DFT results

[PBE] WNbS4, 2D sheet, uniaxial ΔL/L0 = -2% along the in-plane direction orthogonal to a shortest lattice vector: work function Φ = 5.85 eV